DFT results

We ran TASK on AgCdVO4 (#9) and found that its calculated excess of the least direct gap over the band gap in TASK is 0.07 eV. When orthorhombic silver thiocyanate is calculated with TASK, the calculated excess of the least direct gap over the band gap in TASK is 0.03 eV. When SrZnOSe (#186) is calculated with TASK, the calculated excess of the least direct gap over the band gap in TASK is 0.00 eV. When BeVO2(PO4) (#1) is calculated with TASK, the calculated excess of the least direct gap over the band gap in TASK is 0.09 eV.